Simulation summary

The reaction SiH2Cl* → SiH2* + Cl* (further dissociation; following SiH2Cl2 → SiH2Cl* + Cl*; the grafted Si is bonded to one Pt of the surface) on clean (111) surface of Pt (surface supercell of 1.07 nm²) was studied in r²SCAN+rVV10 (remark: its electronic state is in doubt), where its Bader net atomic charge on the reacting Pt atom, transition state equals -0.27 e, its Bader net atomic charge on the reacting Si atom, transition state equals 2.50 e and its Bader net atomic charge on the reacting Cl atom, transition state equals -0.41 e.